Computed values

Formula & Space group & Case & Method & Remark & Result \\
\hline
ordered K0.5Na0.5ZnF3 & No. 225 & +3% uniaxial deformation along [001], cell otherwise fixed & PBE & - & energy relative to the unstrained cell 3.489 meV/atom; uniaxial stress, positive in tension 3.153 GPa \\
Nb5 P6 Ta1 & No. 44 & (010) plane strained biaxially by +1.2% & PET-OMAD-S (machine-learned potential) & - & energy relative to the unstrained cell 3.524 meV/atom; mean in-plane stress, positive in tension 3.031 GPa \\
CuGaSeTe & Cc & +2% biaxial strain in the (100) plane & PET-OMAD-S (machine-learned potential) & - & energy relative to the unstrained cell 6.854 meV/atom; mean in-plane stress, positive in tension 2.222 GPa \\
Pt3Cd3Sn2 & Pm & +3% uniaxial strain along [001] & PET-OMAD-S (machine-learned potential) & - & energy relative to the unstrained cell 1.019 meV/atom; uniaxial stress, positive in tension 0.578 GPa \\
CuPt-type In0.5Ga0.5P & - & +1.5% uniaxial deformation along [0001], cell otherwise fixed & GFN1-xTB (tight binding) & - & energy relative to the unstrained cell 2.253 meV/atom; uniaxial stress, positive in tension 1.972 GPa \\
Ta3NbO10 & Pm & +1.6% biaxial strain in the (001) plane, other dimensions held & LDA & doubtful & energy relative to the unstrained cell 9.898 meV/atom \\
InAlAsSb & Pmm2 & -0.5% biaxial strain in the (001) plane & PBEsol & - & energy relative to the unstrained cell 0.326 meV/atom; mean in-plane stress, positive in tension -0.384 GPa \\
diamond (carbon) & - & +2% (001) biaxial strain, out-of-plane dimension fixed & r²SCAN & - & energy relative to the unstrained cell 16.22 meV/atom; mean in-plane stress, positive in tension 22.67 GPa \\
Pt1 Sn4 & No. 68 & -1.5% strain applied along the [001] axis & r²SCAN & doubtful: the k-mesh, or the interpolation on it, may be too coarse & energy relative to the unstrained cell 1.648 meV/atom; uniaxial stress, positive in tension -1.435 GPa \\
Co1 Ni1 Si4 & No. 166 & +3% (10-10) biaxial strain, out-of-plane dimension fixed & GFN1-xTB (tight binding) & - & energy relative to the unstrained cell 19.73 meV/atom; mean in-plane stress, positive in tension 6.572 GPa \\
ordered AlP0.875As0.125 & No. 25 & +1% strain applied along the [010] axis & MACE-MPA-0 (machine-learned potential) & - & energy relative to the unstrained cell 0.789 meV/atom; uniaxial stress, positive in tension 1.184 GPa \\
Co2 Ni3 Si10 & No. 12 & (001) plane strained biaxially by +2% & GFN1-xTB (tight binding) & - & energy relative to the unstrained cell 3.695 meV/atom; mean in-plane stress, positive in tension 1.982 GPa \\
orthorhombic platinum monogermanide & - & (001) plane strained biaxially by -3.6% & MACE-MPA-0 (machine-learned potential) & - & energy relative to the unstrained cell 28.27 meV/atom; mean in-plane stress, positive in tension -7.656 GPa \\
C2 Mg1 Sc2 & No. 187 & (0001) plane strained biaxially by -1% & revTPSS & - & energy relative to the unstrained cell 2.992 meV/atom; mean in-plane stress, positive in tension -2.574 GPa \\
Ag1 Pt3 & No. 65 & -1.5% strain applied along the [001] axis & EAM (force field) & - & energy relative to the unstrained cell 2.265 meV/atom; uniaxial stress, positive in tension -3.267 GPa \\
ordered Ba0.5Sr0.5TiO3 & No. 44 & +3.6% (010) biaxial strain, out-of-plane dimension fixed & MACE-MPA-0 (machine-learned potential) & - & energy relative to the unstrained cell 19.25 meV/atom; mean in-plane stress, positive in tension 5.621 GPa \\
In7AlAs8 & Pmm2 & +4.5% biaxial strain in the (001) plane, other dimensions held & PET-OMAD-S (machine-learned potential) & - & energy relative to the unstrained cell 38.23 meV/atom; mean in-plane stress, positive in tension 4.472 GPa \\
Cd1 K1 Sb1 & No. 129 & (001) plane strained biaxially by +3% & PBEsol & doubtful & energy relative to the unstrained cell 7.981 meV/atom \\
O8 Ti3 W1 & No. 10 & +1.5% shear deformation between [010] and [001] & vdW-DF-cx & - & energy relative to the unstrained cell 0.820 meV/atom; shear stress 1.644 GPa \\
S4 Se4 Sn3 Ti1 & No. 12 & +2.4% uniaxial deformation along [001], cell otherwise fixed & PBEsol & - & energy relative to the unstrained cell 2.734 meV/atom; uniaxial stress, positive in tension 1.812 GPa \\
Ge4 Pb1 Si2 Sn1 & No. 82 & +2% (001) biaxial strain, out-of-plane dimension fixed & PBE & - & energy relative to the unstrained cell 7.645 meV/atom; mean in-plane stress, positive in tension 2.323 GPa \\
In6GaAlN8 & P3m1 & -4.5% uniaxial strain along [0001], other dimensions held & GFN1-xTB (tight binding) & - & energy relative to the unstrained cell 15.46 meV/atom; uniaxial stress, positive in tension -6.999 GPa \\
ordered Sn0.5Ge0.25Si0.25O2 & No. 65 & -2.4% strain applied along the [001] axis & PBEsol & - & energy relative to the unstrained cell 6.863 meV/atom; uniaxial stress, positive in tension -8.877 GPa \\
Pb1 S1 Sn1 Te1 & No. 160 & (11-20) plane strained biaxially by -1.2% & revPBE & - & energy relative to the unstrained cell 1.684 meV/atom; mean in-plane stress, positive in tension -0.718 GPa \\